Calculated properties

amorphous In-Ga-O with In:Ga = 1:5, Ga atom (bonded to 5 O; to 4 O without the defect; 2.60 Å from the defect) at interstitial H (charge -1; as a hydroxyl; nearest metals Ga at 2.6 Å, Ga at 2.6 Å, Ga at 2.7 Å, Ga at 2.8 Å and Ga at 2.8 Å) by r²SCAN (remark: not checked against measurements; a learned potential made the glass; metals trap two of the electrons, and in HSE06 such forms are almost never as stable as charge +1; includes a lasting rearrangement of the glass; without the cell's charged background, about 0.2 eV higher per unit of positive charge; with the core hole its sign may differ) -> initial-state chemical shift of the Ga 1s binding energy from its mean in the defect-free film 0.08 eV, initial-state Ga 1s core-level shift (CLS) from the same atom's binding energy in the pristine structure -0.16 eV
amorphous In-Zn-O with In:Zn = 1:3, Zn atom (bonded to 4 O; 3.39 Å from the defect) at an O vacancy holding two H (charge +2; as one H on metal and a hydroxyl; the missing O was bonded to 1 In and 3 Zn; nearest metals Zn at 2.0 Å, Zn at 2.3 Å, Zn at 2.4 Å, In at 2.4 Å and Zn at 3.2 Å) by LAK on r²SCAN geometries (remark: such values missed their lab check; a learned potential made the glass) -> ⁶⁷Zn C_Q 39.9 MHz
amorphous HfO2 with 6.7×10¹⁴ OH/cm², inhibitor layer of 3-hexyne (bound by hexyne + H* → C6H11*), 1.19 nm² cell by optB88-vdW//r²SCAN+rVV10 (remark: r2SCAN+rVV10 missed its lab check on layers' densities and losses; one patch of a glass that a learned potential made; this layer may not form) -> saturation packing density, limited by available sites or by a loss of over 0.5 eV in energy gain relative to the first molecule 2.5 molecules per nm²
gas-phase electron–IrFCl collision process yielding the IrCl⁺ fragment ion, a neutral F atom and 2 free electrons by B2GP-PLYP-D3(BJ)//ωB97X-D3(BJ) (remark: not checked against measurements) -> reaction threshold energy from thermochemistry at 0 K 13.68 eV
amorphous mixed oxide of indium, gallium and zinc in the atomic proportions 1:2:1, Zn atom (bonded to 4 O at 1.92 to 2.04 Å), defect-free, quenched sample 4 by LAK on r²SCAN geometries (remark: such values missed their lab check; a learned potential made the glass) -> ⁶⁷Zn C_Q 27.3 MHz
amorphous SiO2 with 4.1×10¹⁴ OH/cm², reaction O-H* + MoOF4 → O-MoOF3* + HF at a full inhibitor layer of (dimethylamino)trimethylsilane (bound by SiMe3(NMe2) + H* → SiC3H9* + C2H7N; 2.8 per nm²), 1.45 nm² cell by optB88-vdW//r²SCAN+rVV10 (remark: not checked against measurements; an unconfirmed saddle; one patch of a glass that a learned potential made; the slab has a lower form) -> E_TS relative to the separated reactants 0.91 eV, E_a from the adsorbed state 1.49 eV, ΔE_TS, inhibited minus uninhibited surface, each at its best site 1.45 eV
amorphous InGaZnO4 of low density (4.75 g/cm³), O atom (bonded to 2 In and 1 Ga at 1.82 to 2.18 Å), defect-free, quenched sample 1 by HSE06 on r²SCAN geometries (remark: such values missed their lab check; a learned potential made the glass) -> ¹⁷O quadrupole coupling constant (C_Q) 4.56 MHz
amorphous Si3N4 with 4.3 NH2 and 4.3 NH per nm², reaction AsH3 → AsH2* + H* (with the H going to the surface's N, opening one of the surface's Si-N bonds), 1.16 nm² cell, gas at 10 Pa by transition-state theory on HSE06-D3(BJ)//r²SCAN+rVV10 (remark: r2SCAN+rVV10 missed its lab check on sticking probabilities; its edge-sharing tetrahedra may be unusually reactive; one patch of a glass that a learned potential made; the slab has a lower form) -> Arrhenius activation energy at 250 °C, relative to the adsorbed state 1.11 eV, log10 of the rate constant from the adsorbed state in s⁻¹ at 250 °C 1.6, lg(k_rev/s⁻¹), T = 250 °C 5.4, log₁₀ of the forward reaction rate per surface site (s⁻¹) at 250 °C, back reaction ignored -5.1
Ru4 cluster adsorbed on monolayer WS2, lowest form found, unreacted with the surface by r²SCAN+rVV10 (remark: this method missed its lab check) -> energy gain per atom on clustering of isolated adatoms (positive if clustering is favorable) 1.19 eV, binding energy of one atom to the rest of the adsorbed cluster, relative to an isolated adatom (positive if bound) 2.31 eV, energy per atom relative to the bulk metal 2.97 eV, cohesive energy per atom of the adsorbed cluster, including its bonding to the surface, vs. free atoms (positive = bound) 3.71 eV
amorphous mixed oxide of indium, gallium and zinc in the atomic proportions 4:1:1, O atom (bonded to 3 In and 1 Ga; 3.88 Å from the defect) at an O vacancy holding one H (charge -1; as H on metal; the missing O was bonded to 3 In and 1 Ga; nearest metals In at 1.6 Å, In at 1.7 Å, In at 2.5 Å, In at 3.3 Å and In at 3.4 Å) by HSE06 on r²SCAN geometries (remark: such values missed their lab check; a learned potential made the glass; it may ionize in a larger cell; metals trap two of the electrons, and in HSE06 such forms are almost never as stable as charge +1) -> ¹⁷O quadrupole coupling constant (C_Q) 4.61 MHz
phosphorus-doped oxide (PSG) with 1 P per 8 Si (Si32P4O74 cell), reaction P=O + HF → P(F)-OH of one molecule with one P=O bond, at one 1.45 Å bond picked as typical, with the attacked P bonded to O at 1.45, O at 1.55, O at 1.55 and O at 1.59 Å, and the double bond's O to 1 P, at the transition state by r²SCAN+rVV10 (remark: the glass is a bond-switching model) -> imaginary normal-mode frequency with the remainder of the glass matrix immobilized 332 1/cm, distance from the attacked P to the double bond's O 1.53 Å, separation between the P under attack and the incoming molecule's F 2.19 Å, distance d(F–H) between the molecule's F and the H being transferred 1.48 Å, distance from the double bond's O to the transferred H 1.04 Å
a-Al2O3 with 7.2 F/nm², ligand transfer F* + SiCl2(CH3)2 → Cl* + SiFCl(CH3)2, which hands Cl to a top Al atom (originally bonded to 2 O and 2 F), 1.11 nm² cell by r²SCAN+rVV10 (remark: one patch of a glass that a learned potential made; the surface is metastable, as it has a lower form) -> ZPE(TS) − ZPE(adsorbed state) 0.00 eV, change in zero-point energy from the separated reactants to the transition state 0.03 eV, zero-point energy correction to the pre-reaction adsorption energy 0.03 eV, ΔZPE of reaction (separated reactants → separated products) 0.00 eV
reaction MoH2Cp2* + O* → MoH2(Cp)* + cyclo[CH(O)CHCHCHCH]* on Mo(110) precovered with 6.8 O per nm², 1.75 nm² cell by RPBE//rev-vdW-DF2 (remark: the saddle has no imaginary mode on a rigid slab; the barrier may be too low, as DFT didn't follow the whole path; DFT didn't follow the whole path) -> activation energy E_a (reference: reactants adsorbed separately) 1.40 eV
amorphous mixed oxide of indium, gallium and zinc in the atomic proportions 5:1:3, In atom (bonded to 7 O; to 6 O without the defect; 3.54 Å from the defect) at an O vacancy (charge +2; the missing O was bonded to 2 In and 1 Zn; nearest metals Zn at 2.0 Å, In at 2.4 Å, In at 2.5 Å, In at 3.4 Å and In at 3.5 Å) by LAK on r²SCAN geometries (remark: such values missed their lab check, which had only other elements; a learned potential made the glass) -> ¹¹⁵In quadrupolar coupling constant C_Q 144 MHz
gas-phase addition TS for MoO2Br2 + N2H4 → MoO(NH2NH)(OH)Br2, singlet path by ωB97X-D3(BJ) -> d(H–N) of the breaking bond 1.32 Å, Mayer bond order (MBO) of the H–N bond being broken 0.37, distance between the Mo and N atoms of the bond being made 2.15 Å, Mayer bond order of the forming Mo-N bond 0.99, distance between the H and O atoms of the bond being made 1.18 Å, Mayer bond order of the forming H-O bond 0.54
Si dangling bond (backed by three Si) near the interface of HfO2/SiO2 on Si(001) (model 2), 0.8 Å into the Si from interface 1, the upper (001) face of Si against SiO2 by HSE (remark: one site in one model; this method failed its lab check) -> ε_vert(+1→0) − E_V(Si) 0.35 eV, E_relax after vertical transition (+1 → 0) 0.29 eV, configuration-coordinate difference ΔQ between the +1 and 0 charge states 3.3 amu^½ Å
amorphous In-Ga-O with In:Ga = 1:1, O atom (bonded to 2 In and 1 Ga; 3.68 Å from the defect) at an O vacancy holding two H (charge +2; as one H on metal and a hydroxyl; the missing O was bonded to 1 In and 2 Ga; nearest metals In at 2.0 Å, Ga at 2.2 Å, Ga at 2.2 Å, Ga at 3.2 Å and In at 3.3 Å) by HSE06 on r²SCAN geometries (remark: such values missed their lab check; a learned potential made the glass; the structure isn't a minimum in HSE06) -> ¹⁷O quadrupole coupling constant (C_Q) 5.17 MHz
gaseous RhCp(C2H4)(CO), name: carbonyl(cyclopentadienyl)(ethylene)rhodium by ωB97M-V//ωB97X-D3(BJ) (remark: not checked against measurements) -> IP_vert 7.51 eV, adiabatic ionisation energy 7.03 eV, EA (adiabatic) 0.14 eV, vertical photodetachment energy of the anion 0.85 eV
F adsorbed on clean Ir(111), coverage 11.8 nm⁻², removal of one surface atom as IrF4(g), 0.76 nm² cell by RPBE//r²SCAN+rVV10 (remark: not checked against measurements; an upper bound) -> ΔE_removal at the most favorable site found, with any ligands drawn from the surface 2.22 eV
bare W(110), C atom (in C5MoO5; bonded to O and Mo; one of 3 alike) of the adsorbed product of the step Mo(CO)6 → Mo(CO)5* + CO*, coverage 0.88 per nm² by r²SCAN ΔSCF on r²SCAN+rVV10 geometries (remark: its lab check passed, but had no case like this; the product may have lower forms) -> binding energy of the C 1s photoemission line (zero at the Fermi level, calibrated using one measured line) 285.85 eV
Si-centred dangling bond with C₃ back-bonds near the nitrogen-incorporated SiO2/4H-SiC polar-face interfaces, 0.7 Å into the 4H-SiC from interface 1, the Si face, (0001), of 4H-SiC against nitrided SiO2, total charge 0, reaction: Si• + HF → Si-F + H by HSE (remark: one path at one site in one model; the reactants have a lower arrangement; not checked against measurements) -> E_IS relative to neutral DB + HF(g) 0.19 eV
single Au atom on suspended pristine graphene, 6% biaxial tension applied, at the transition state for passing through by r²SCAN+rVV10 (remark: the spin state depends on the k-mesh) -> local magnetic moment on the Au atom from Hirshfeld partitioning 0.00 Bohr magnetons, net magnetic moment (spin) 0 Bohr magnetons
zinc sulfide [F-43m], (110) APB, after sliding sideways from the ideal structure, with 10×10²⁰ free electrons per cm³ by PBEsol on r²SCAN geometries (remark: not checked against measurements) -> planar fault energy 951 mJ/m²
Al5W [P6322], r2SCAN structure by HSE06 + Boltzmann transport with a constant relaxation time (remark: the same calculation in r2SCAN missed its lab check on Hall coefficients for a constant mean free path) -> low-field ordinary Hall constant at 295 K for a field applied along the a direction (positive if hole-like) -4.05 ×10⁻¹⁰ m³/C, ordinary Hall coefficient R_0 in the low-field limit (T = 295 K, H ∥ c, negative for electrons) -1.09 ×10⁻¹⁰ m³/C, direction-averaged ordinary low-field Hall coefficient R_H at 295 K (negative for electrons) -3.07 ×10⁻¹⁰ m³/C